Crystal  Case  Functional  Remark  Result
the reaction NH3* → NH2* + H* on Rh(111) precovered with 4.0 Cl per nm²  1.01 nm² cell  rev-vdW-DF2  -  N-H bond length in the transition state (breaking bond) 1.44 Å; abs(ν_imag) at the TS, rigid slab 1130 cm^-1; Bader charge on the adsorbate in the transition state (net) 0.00 e; zero-point energy correction to the forward activation energy -0.18 eV
the reaction Ta(NH)F3* → Ta(HF)NF2* on N-terminated ε-TaN(10-11)  -  rev-vdW-DF2  a lower path, on which other bonds change too, may exist; the barrier may be too low, as DFT didn't follow the whole path; a much lower path may exist  N-H bond length in the transition state (breaking bond) 1.45 Å; TS F···H distance (bond formation) 1.11 Å; abs(ν_imag) at the TS, rigid slab 590 cm^-1; Bader charge on the adsorbate in the transition state (net) -0.62 e; zero-point energy correction to the forward activation energy -0.16 eV
NHN* → N2* + H* on W(110)  -  rev-vdW-DF2  -  N-H bond length in the transition state (breaking bond) 1.45 Å; abs(ν_imag) at the TS, rigid slab 1282 cm^-1; Bader charge on the adsorbate in the transition state (net) -1.51 e; zero-point energy correction to the forward activation energy -0.19 eV
H transfer from adsorbed N2H4 to adsorbed acac, giving Hacac* + NH2NH*, on Ir(111)  Hacac: acetylacetone (enol), acac: acetylacetonate  rev-vdW-DF2  -  N-H bond length in the transition state (breaking bond) 1.27 Å; TS O···H distance (bond formation) 1.28 Å; abs(ν_imag) at the TS, rigid slab 1075 cm^-1; Bader charge on the adsorbate in the transition state (net) -0.51 e; zero-point energy correction to the forward activation energy -0.13 eV
reaction Ti(N(CH3)2)2(NH2)(Cp)* → Ti(N(CH3)2)2Cp(NH)* + H* on N/Ti-terminated TiN(100)  -  rev-vdW-DF2  -  N-H bond length in the transition state (breaking bond) 1.39 Å; abs(ν_imag) at the TS, rigid slab 1456 cm^-1; Bader charge on the adsorbate in the transition state (net) -0.62 e; zero-point energy correction to the forward activation energy -0.16 eV
dissociation of adsorbed CNH2 into adsorbed CNH and adsorbed H on the Ru/Si-terminated (110) surface of CsCl-type RuSi  -  rev-vdW-DF2  -  N-H bond length in the transition state (breaking bond) 1.67 Å; abs(ν_imag) at the TS, rigid slab 819 cm^-1; Bader charge on the adsorbate in the transition state (net) -0.96 e; zero-point energy correction to the forward activation energy -0.21 eV
the reaction NH3* + F* → NH2* + HF* on Ru(0001) precovered with 5.9 N per nm²  1.02 nm² cell  rev-vdW-DF2  -  N-H bond length in the transition state (breaking bond) 1.82 Å; TS H···F distance (bond formation) 0.98 Å; abs(ν_imag) at the TS, rigid slab 224 cm^-1; Bader charge on the adsorbate in the transition state (net) -0.38 e; zero-point energy correction to the forward activation energy -0.11 eV
Langmuir–Hinshelwood step NH3* + O* → NH2* + OH* on the Al-terminated (110) face of γ-TiAl  -  rev-vdW-DF2  the surface itself rearranges  N-H bond length in the transition state (breaking bond) 2.20 Å; TS H···O distance (bond formation) 0.98 Å; abs(ν_imag) at the TS, rigid slab 211 cm^-1; Bader charge on the adsorbate in the transition state (net) -1.70 e; zero-point energy correction to the forward activation energy -0.06 eV
splitting of surface-bound CHNH2 into surface-bound CHNH and one hydrogen adatom on the silicon/titanium-terminated (131) face of C54 TiSi2 (a-axis shortest, c-axis longest)  -  rev-vdW-DF2  -  N-H bond length in the transition state (breaking bond) 1.44 Å; abs(ν_imag) at the TS, rigid slab 1163 cm^-1; Bader charge on the adsorbate in the transition state (net) -1.41 e; zero-point energy correction to the forward activation energy -0.20 eV
splitting of surface-bound N2H4 into surface-bound NH2NH and one H adatom on Mo(110) with C6H5C2H5 preadsorbed at an areal density of 1.7 nm⁻²  1.75 nm² cell, PhEt: ethylbenzene  rev-vdW-DF2  the search may have missed a lower arrangement of the layer  N-H bond length in the transition state (breaking bond) 1.39 Å; abs(ν_imag) at the TS, rigid slab 1326 cm^-1; Bader charge on the adsorbate in the transition state (net) -0.42 e; zero-point energy correction to the forward activation energy -0.21 eV
dissociation of adsorbed CH3NH into CH3N* and H* on Si-terminated Mo3Si(110)  -  rev-vdW-DF2  -  N-H bond length in the transition state (breaking bond) 1.37 Å; abs(ν_imag) at the TS, rigid slab 1250 cm^-1; Bader charge on the adsorbate in the transition state (net) -1.05 e; zero-point energy correction to the forward activation energy -0.21 eV
decomposition of chemisorbed or physisorbed CNH to surface-bound CN and H on Co/Si-terminated CoSi(100)  -  rev-vdW-DF2  -  N-H bond length in the transition state (breaking bond) 1.48 Å; abs(ν_imag) at the TS, rigid slab 1054 cm^-1; Bader charge on the adsorbate in the transition state (net) -0.51 e; zero-point energy correction to the forward activation energy -0.16 eV
decomposition of chemisorbed or physisorbed CHNH2 to surface-bound CHNH and H on Al/Rh-terminated RhAl(110)  -  rev-vdW-DF2  -  N-H bond length in the transition state (breaking bond) 1.55 Å; abs(ν_imag) at the TS, rigid slab 811 cm^-1; Bader charge on the adsorbate in the transition state (net) -0.25 e; zero-point energy correction to the forward activation energy -0.25 eV
the reaction CH3CH(CH3)NH* → CH3CH(CH3)N* + H* on Si-terminated CoSi2(111)  -  rev-vdW-DF2  -  N-H bond length in the transition state (breaking bond) 1.61 Å; abs(ν_imag) at the TS, rigid slab 924 cm^-1; Bader charge on the adsorbate in the transition state (net) -1.18 e; zero-point energy correction to the forward activation energy -0.21 eV
the reaction Mo(NH)F4* → MoNF4* + H* on Mo/N-terminated β-Mo2N(001)  -  rev-vdW-DF2  -  N-H bond length in the transition state (breaking bond) 1.43 Å; abs(ν_imag) at the TS, rigid slab 1365 cm^-1; Bader charge on the adsorbate in the transition state (net) -1.65 e; zero-point energy correction to the forward activation energy -0.18 eV
the reaction HN(CH3)2* → N(CH3)2* + H* on Al-terminated θ-CuAl2(001)  -  rev-vdW-DF2  -  N-H bond length in the transition state (breaking bond) 1.59 Å; abs(ν_imag) at the TS, rigid slab 1089 cm^-1; Bader charge on the adsorbate in the transition state (net) -1.19 e; zero-point energy correction to the forward activation energy -0.25 eV
decomposition of chemisorbed or physisorbed CH3NHCCH to surface-bound CH3NCCH and H on Al/Co-terminated CoAl(110)  -  rev-vdW-DF2  -  N-H bond length in the transition state (breaking bond) 1.44 Å; abs(ν_imag) at the TS, rigid slab 1311 cm^-1; Bader charge on the adsorbate in the transition state (net) -1.15 e; zero-point energy correction to the forward activation energy -0.21 eV
the reaction NH2* → NH* + H* on Si-terminated TaSi2(10-12)  -  rev-vdW-DF2  the surface itself rearranges  N-H bond length in the transition state (breaking bond) 1.44 Å; abs(ν_imag) at the TS, rigid slab 1334 cm^-1; Bader charge on the adsorbate in the transition state (net) -1.10 e; zero-point energy correction to the forward activation energy -0.20 eV
NHNH* → NHN* + H* on Cu(111)  -  rev-vdW-DF2  -  N-H bond length in the transition state (breaking bond) 1.56 Å; abs(ν_imag) at the TS, rigid slab 1035 cm^-1; Bader charge on the adsorbate in the transition state (net) -0.58 e; zero-point energy correction to the forward activation energy -0.20 eV
hydrogen transfer from adsorbed (CH3)3CNH to the Si-terminated (10-11) surface of hexagonal MoSi2 to form adsorbed (CH3)3CN  -  rev-vdW-DF2  -  N-H bond length in the transition state (breaking bond) 1.48 Å; abs(ν_imag) at the TS, rigid slab 1381 cm^-1; Bader charge on the adsorbate in the transition state (net) -1.27 e; zero-point energy correction to the forward activation energy -0.21 eV
decomposition of chemisorbed or physisorbed CH3NH to surface-bound CH3N and H on Al/Sc-terminated Al3Sc(111)  -  rev-vdW-DF2  -  N-H bond length in the transition state (breaking bond) 1.35 Å; abs(ν_imag) at the TS, rigid slab 1326 cm^-1; Bader charge on the adsorbate in the transition state (net) -1.45 e; zero-point energy correction to the forward activation energy -0.18 eV
the reaction CH3NH* → CH3N* + H* on Al/Ir-terminated IrAl(110)  -  rev-vdW-DF2  -  N-H bond length in the transition state (breaking bond) 1.33 Å; abs(ν_imag) at the TS, rigid slab 1297 cm^-1; Bader charge on the adsorbate in the transition state (net) -0.95 e; zero-point energy correction to the forward activation energy -0.22 eV
the reaction NH* → H* + N* on Si/Ti-terminated Ti5Si3(0001)  -  rev-vdW-DF2  the program warned about an electronic state  N-H bond length in the transition state (breaking bond) 1.37 Å; abs(ν_imag) at the TS, rigid slab 1342 cm^-1; zero-point energy correction to the forward activation energy -0.13 eV
dissociation of adsorbed HN(CH3)2 into N(CH3)2* and H* on Si-terminated NbSi2(10-12)  -  rev-vdW-DF2  -  N-H bond length in the transition state (breaking bond) 1.60 Å; abs(ν_imag) at the TS, rigid slab 1014 cm^-1; Bader charge on the adsorbate in the transition state (net) -0.71 e; zero-point energy correction to the forward activation energy -0.24 eV
NH3* + F* -> NH2* + HF* on Al/Ni-terminated NiAl (110)  -  rev-vdW-DF2  -  N-H bond length in the transition state (breaking bond) 1.57 Å; TS H···F distance (bond formation) 1.07 Å; abs(ν_imag) at the TS, rigid slab 267 cm^-1; Bader charge on the adsorbate in the transition state (net) -0.84 e; zero-point energy correction to the forward activation energy -0.12 eV
reaction of adsorbed NH3 with adsorbed Cl to give adsorbed NH2 and HCl on silicon-terminated IrSi(011) (lattice constants b < a < c)  -  rev-vdW-DF2  -  N-H bond length in the transition state (breaking bond) 2.76 Å; TS H···Cl distance (bond formation) 1.30 Å; abs(ν_imag) at the TS, rigid slab 256 cm^-1; Bader charge on the adsorbate in the transition state (net) -0.74 e; zero-point energy correction to the forward activation energy -0.19 eV
the reaction 2 NH* → NH2* + N* on Hf/N-terminated HfN(100)  -  rev-vdW-DF2  the program warned about an electronic state  N-H bond length in the transition state (breaking bond) 1.33 Å; TS N···H distance (bond formation) 1.31 Å; abs(ν_imag) at the TS, rigid slab 1435 cm^-1; Bader charge on the adsorbate in the transition state (net) -2.04 e; zero-point energy correction to the forward activation energy -0.08 eV